crystal & case & theory & remark & free energy of the pre-reaction complex with respect to the isolated reactants at 25 °C [kJ/mol] & Gibbs free energy change at 25 °C from the separated reactants to transition state 1 (Si-O bond-forming step) [kJ/mol] & free energy of the adduct intermediate relative to the isolated reactants at 25 °C [kJ/mol] & relative Gibbs energy of TS2 (Si-O cleavage and H transfer, 25 °C, separated reactants = 0) [kJ/mol] & relative Gibbs energy of the post-reaction complex (25 °C, separated reactants as zero) [kJ/mol] \\
\hline
the aqueous cleavage of the Si-O bond of Si(OH)3-OB(OH)2 (a cluster model of borosilicate glass) by HO2⁻ (keeping its O-O bond) & 3 further explicit waters, etchant at 1 mol/L, associative path & ωB97M-V/C-PCM//B3LYP-D4 & this method missed its lab check & -26.9 & 3.9 & -16.8 & 20.6 & -5.8 \\